First-principles data

r2SCAN+U and HSE06 run on SrCaNiWO₆ (Pc, monoclinic) (remark: signs depend on the cell's orientation) finished: piezoelectric coefficient d31 = 0.7 pC/N, piezoelectric coefficient d32 = -1.2 pC/N, piezoelectric coefficient d33 = 0.3 pC/N, piezoelectric coefficient d35 = -1.1 pC/N
DFT (r2SCAN) run on Al₅As₂PSe₃ (Pmm2, orthorhombic) (remark: signs depend on the cell's orientation) finished: piezoelectric coefficient d15 = 2.4 pC/N, piezoelectric coefficient d24 = 5.0 pC/N, piezoelectric coefficient d31 = 0.4 pC/N, piezoelectric coefficient d32 = 0.6 pC/N, piezoelectric coefficient d33 = -0.3 pC/N
DFT (r2SCAN) run on SrMg₂Al₂N₄ (Cm, monoclinic) (remark: signs depend on the cell's orientation) finished: piezoelectric coefficient d31 = -3.9 pC/N, piezoelectric coefficient d32 = -0.2 pC/N, piezoelectric coefficient d33 = 4.0 pC/N, piezoelectric coefficient d35 = -1.5 pC/N
DFT (r2SCAN) run on AgZn₂GaSe₄ (I4̄2m, tetragonal) (remark: signs depend on the cell's orientation) finished: piezoelectric coefficient d14 = -2.0 pC/N, piezoelectric coefficient d36 = 0.6 pC/N
DFT (r2SCAN) run on ordered CuTe₀.₅S₁.₅ (Cc, monoclinic) (remark: signs depend on the cell's orientation) finished: piezoelectric coefficient d31 = -1.3 pC/N, piezoelectric coefficient d32 = 0.9 pC/N, piezoelectric coefficient d33 = 10.3 pC/N, piezoelectric coefficient d35 = 29.4 pC/N
r2SCAN+rVV10 and r2SCAN run on SrTeS3 (Pna21) (remark: signs depend on the cell's orientation) finished: piezoelectric coefficient d15 = -13.7 pC/N, piezoelectric coefficient d24 = -37.0 pC/N, piezoelectric coefficient d31 = 6.5 pC/N, piezoelectric coefficient d32 = -0.8 pC/N, piezoelectric coefficient d33 = -11.5 pC/N
DFT (r2SCAN) run on CaTi₂O₂(PO₄)₂ (Fdd2, orthorhombic) (remark: signs depend on the cell's orientation) finished: piezoelectric coefficient d15 = -8.6 pC/N, piezoelectric coefficient d24 = -0.1 pC/N, piezoelectric coefficient d31 = -5.4 pC/N, piezoelectric coefficient d32 = 2.6 pC/N, piezoelectric coefficient d33 = -1.7 pC/N
DFT (r2SCAN) run on Al₁₁O₁₅N (P1, triclinic) (remark: signs depend on the cell's orientation) finished: piezoelectric coefficient d11 = 0.0 pC/N, piezoelectric coefficient d12 = 0.0 pC/N, piezoelectric coefficient d13 = 0.1 pC/N, piezoelectric coefficient d14 = 0.0 pC/N, piezoelectric coefficient d15 = -0.2 pC/N, piezoelectric coefficient d16 = 2.0 pC/N
DFT (r2SCAN) run on Mg₂AlVO₆ (R3, rhombohedral) (remark: signs depend on the cell's orientation) finished: piezoelectric coefficient d11 = -4.0 pC/N, piezoelectric coefficient d14 = 5.2 pC/N, piezoelectric coefficient d15 = 46.9 pC/N, piezoelectric coefficient d22 = 12.9 pC/N, piezoelectric coefficient d31 = 1.8 pC/N, piezoelectric coefficient d33 = 10.6 pC/N
DFT (r2SCAN) run on praseodymium formate (R3m, rhombohedral) (remark: signs depend on the cell's orientation) finished: piezoelectric coefficient d15 = -8.0 pC/N, piezoelectric coefficient d22 = 4.4 pC/N, piezoelectric coefficient d31 = 0.4 pC/N, piezoelectric coefficient d33 = -3.2 pC/N
DFT (r2SCAN) run on half-Heusler DyPtSb (remark: signs depend on the cell's orientation) finished: piezoelectric coefficient d14 = 6.2 pC/N
r2SCAN+rVV10 and r2SCAN run on Ag₂CdSiTe₃Se (Cm, monoclinic) (remark: signs depend on the cell's orientation) finished: piezoelectric coefficient d11 = 1.8 pC/N, piezoelectric coefficient d12 = -1.0 pC/N, piezoelectric coefficient d13 = -0.6 pC/N, piezoelectric coefficient d15 = -7.6 pC/N, piezoelectric coefficient d24 = 7.7 pC/N, piezoelectric coefficient d26 = 2.2 pC/N
DFT (r2SCAN) run on alpha-cristobalite germania (remark: signs depend on the cell's orientation) finished: piezoelectric coefficient d14 = 0.4 pC/N
r2SCAN and HSE06 run on AgCrTeO₆ (Cc, monoclinic) (remark: signs depend on the cell's orientation) finished: piezoelectric coefficient d31 = 0.3 pC/N, piezoelectric coefficient d32 = -1.9 pC/N, piezoelectric coefficient d33 = 4.3 pC/N, piezoelectric coefficient d35 = 7.2 pC/N
r2SCAN+U and HSE06 run on Ni₃Ti₃Te₂O₁₆ (Cm, monoclinic) (remark: signs depend on the cell's orientation) finished: piezoelectric coefficient d31 = 2.5 pC/N, piezoelectric coefficient d32 = -0.2 pC/N, piezoelectric coefficient d33 = 0.3 pC/N, piezoelectric coefficient d35 = 4.4 pC/N
r2SCAN+rVV10 and r2SCAN run on Ag₂CdGeTe₂Se₂ (C2, monoclinic) (remark: signs depend on the cell's orientation) finished: piezoelectric coefficient d14 = -4.8 pC/N, piezoelectric coefficient d16 = 8.7 pC/N, piezoelectric coefficient d21 = 6.0 pC/N, piezoelectric coefficient d22 = 1.9 pC/N, piezoelectric coefficient d23 = -6.1 pC/N, piezoelectric coefficient d25 = -1.2 pC/N
DFT (r2SCAN) run on wurtzite-stannite Cu2HgGeS4 (Pmn21) (remark: signs depend on the cell's orientation) finished: piezoelectric coefficient d15 = 10.2 pC/N, piezoelectric coefficient d24 = 4.3 pC/N, piezoelectric coefficient d31 = 1.9 pC/N, piezoelectric coefficient d32 = 3.3 pC/N, piezoelectric coefficient d33 = -4.2 pC/N
r2SCAN+rVV10 and r2SCAN run on HoAgTe₂ (P4̄2₁m, tetragonal) (remark: signs depend on the cell's orientation) finished: piezoelectric coefficient d14 = -3.7 pC/N, piezoelectric coefficient d36 = -14.5 pC/N
DFT (r2SCAN) run on CaLaAl₃O₇ (P2₁, monoclinic) (remark: signs depend on the cell's orientation) finished: piezoelectric coefficient d14 = -0.2 pC/N, piezoelectric coefficient d16 = 3.4 pC/N, piezoelectric coefficient d21 = 0.9 pC/N, piezoelectric coefficient d22 = 2.1 pC/N, piezoelectric coefficient d23 = -2.3 pC/N, piezoelectric coefficient d25 = -8.1 pC/N
DFT (r2SCAN) run on KH₂PO₃S (Cm, monoclinic) (remark: signs depend on the cell's orientation) finished: piezoelectric coefficient d31 = -1.5 pC/N, piezoelectric coefficient d32 = 2.6 pC/N, piezoelectric coefficient d33 = 4.3 pC/N, piezoelectric coefficient d35 = -1.1 pC/N
DFT (r2SCAN) run on InGa3O6 (Cm) (remark: signs depend on the cell's orientation) finished: piezoelectric coefficient d31 = 1.8 pC/N, piezoelectric coefficient d32 = 4.8 pC/N, piezoelectric coefficient d33 = 2.9 pC/N, piezoelectric coefficient d35 = -11.1 pC/N
r2SCAN+rVV10 and r2SCAN run on BaCaMgSbP (Cmc2₁, orthorhombic) (remark: signs depend on the cell's orientation) finished: piezoelectric coefficient d15 = 0.3 pC/N, piezoelectric coefficient d24 = 21.8 pC/N, piezoelectric coefficient d31 = -7.1 pC/N, piezoelectric coefficient d32 = 25.1 pC/N, piezoelectric coefficient d33 = -13.5 pC/N
DFT (r2SCAN) run on half-Heusler TmNiSb (remark: signs depend on the cell's orientation) finished: piezoelectric coefficient d14 = 5.2 pC/N
r2SCAN+rVV10 and r2SCAN run on LaAlTe₂ (Pm, monoclinic) (remark: signs depend on the cell's orientation) finished: piezoelectric coefficient d11 = 12.2 pC/N, piezoelectric coefficient d12 = -7.9 pC/N, piezoelectric coefficient d13 = -1.2 pC/N, piezoelectric coefficient d15 = 0.5 pC/N, piezoelectric coefficient d24 = -13.5 pC/N, piezoelectric coefficient d26 = -3.1 pC/N
DFT (r2SCAN) run on Zn2SnGeAs4 (I-4) (remark: signs depend on the cell's orientation) finished: piezoelectric coefficient d14 = 1.8 pC/N, piezoelectric coefficient d15 = -0.3 pC/N, piezoelectric coefficient d31 = -0.2 pC/N, piezoelectric coefficient d36 = 2.8 pC/N
r2SCAN+rVV10 and r2SCAN run on MgGa2Te2Se2 (P1) (remark: signs depend on the cell's orientation) finished: piezoelectric coefficient d11 = 1.6 pC/N, piezoelectric coefficient d12 = -1.1 pC/N, piezoelectric coefficient d13 = 0.0 pC/N, piezoelectric coefficient d14 = -3.0 pC/N, piezoelectric coefficient d15 = 0.3 pC/N, piezoelectric coefficient d16 = 0.7 pC/N
DFT (r2SCAN) run on Ag₃PdF₇ (Cm, monoclinic) (remark: signs depend on the cell's orientation) finished: piezoelectric coefficient d31 = -8.0 pC/N, piezoelectric coefficient d32 = 13.1 pC/N, piezoelectric coefficient d33 = -9.3 pC/N, piezoelectric coefficient d35 = 21.7 pC/N
r2SCAN+rVV10 and r2SCAN run on YInSe₃ (R3m, rhombohedral) (remark: signs depend on the cell's orientation) finished: piezoelectric coefficient d15 = 1.7 pC/N, piezoelectric coefficient d22 = 2.6 pC/N, piezoelectric coefficient d31 = 2.0 pC/N, piezoelectric coefficient d33 = -17.8 pC/N
r2SCAN+U and HSE06 run on NiS₃O₉ (Cc, monoclinic) (remark: signs depend on the cell's orientation) finished: piezoelectric coefficient d11 = 5.4 pC/N, piezoelectric coefficient d12 = -0.9 pC/N, piezoelectric coefficient d13 = -2.8 pC/N, piezoelectric coefficient d15 = 3.1 pC/N, piezoelectric coefficient d24 = -2.6 pC/N, piezoelectric coefficient d26 = 2.7 pC/N
r2SCAN+rVV10 and r2SCAN run on AgBi₂SbS₆ (R3, rhombohedral) (remark: signs depend on the cell's orientation) finished: piezoelectric coefficient d11 = -41.0 pC/N, piezoelectric coefficient d14 = -43.8 pC/N, piezoelectric coefficient d15 = 64.6 pC/N, piezoelectric coefficient d22 = 28.1 pC/N, piezoelectric coefficient d31 = 4.9 pC/N, piezoelectric coefficient d33 = 10.0 pC/N
r2SCAN and HSE06 run on AlB₁₂C₂ (Cm, monoclinic) (remark: signs depend on the cell's orientation) finished: piezoelectric coefficient d31 = 0.5 pC/N, piezoelectric coefficient d32 = -0.3 pC/N, piezoelectric coefficient d33 = -0.7 pC/N, piezoelectric coefficient d35 = 2.9 pC/N
r2SCAN+rVV10 and r2SCAN run on Mg₃BiSb (P3m1, trigonal) (remark: signs depend on the cell's orientation) finished: piezoelectric coefficient d15 = -7.0 pC/N, piezoelectric coefficient d22 = 3.7 pC/N, piezoelectric coefficient d31 = -0.3 pC/N, piezoelectric coefficient d33 = -0.2 pC/N